- Mo [Im3̄m], complex of substitutional Ti_Mo with off-centre F_Mo, supercell with 108 lattice sites: DFT-r2SCAN distance between the titanium and fluorine atoms in the most energetically favorable arrangement found 2.07 Å